DFT results

Compound  Case  Method  Remark  ⁷¹Ga C_Q [MHz]
a-InGaZnO$_{4}$ at a low density of 5.53 g/cm³  Ga atom (bonded to 4 O; 3.17 Å from the defect) at an O vacancy holding two H (charge 0; as two H on metals; the missing O was bonded to 2 In and 1 Zn; nearest metals In at 2.0 Å, Zn at 2.1 Å, In at 2.1 Å, Zn at 3.6 Å and Zn at 3.6 Å)  LAK on r²SCAN geometries  such values missed their lab check; a learned potential made the glass  19.2